Computed values

At the PBEsol on r²SCAN geometries level, interstitial iron (Fe_i) diffusion in tungsten disilicide (WSi2) (I4/mmm, tetragonal) (remark: not checked against measurements; may not be converged with the cell's size; a lower path may be missing) shows a highest saddle-point energy along the Fe diffusion path relative to bulk Fe of 6.19 eV.